Calculated properties

At the r2SCAN on r2SCAN+rVV10 geometries level, a surface Si atom (bonded to 4 O, and to N of the adsorbate; 3.1 Å below the adsorbate-free surface's top heavy atom) beside intact adsorbed BuNH2 on amorphous SiO2 with 4.1 F atoms/nm² (coverage 0.69 per nm²) (remark: one small patch, and a learned potential made the glass; the surface is metastable, as it has a lower form) shows a Bader charge of Si (ground state) of 3.22 e and a Bader charge of Si (with the core hole, counting its charge) of 3.36 e.
According to r2SCAN on r2SCAN+rVV10 geometries, a surface Si atom (bonded to 4 Ti and Si, and to Ti of the adsorbate; 0.1 Å above the adsorbate-free surface's top heavy atom) beside reacted TiCp(NMe2)3 (split into C6H18N3Ti (on Si and Ti) and C5H5 (on Ti)) on clean (001) face of TiSi2 in the C54 structure (coverage 0.64 per nm²) (remark: the thin slab distorts; the surface is metastable, as it has a lower form; other products may be lower) has a Bader charge of Si (ground state) of -0.72 e and a Bader charge of Si (with the core hole, counting its charge) of -1.13 e.